We ran rev-vdW-DF2 on adsorbed Al(CH3CH(CH2)CH3)2F on the Al–Co-terminated (110) surface of CoAl (remark: some starts fell apart, so it may be short-lived) and found that its Al-F bond length within the adsorbate is 1.88 Å.

When Al/Rh-terminated RhAl(110) with adsorbed Al(C2H5)3F is calculated with rev-vdW-DF2 (remark: a bond is so stretched that an adsorbate may be little more than its pieces), the Al-F bond length within the adsorbate is 1.86 Å.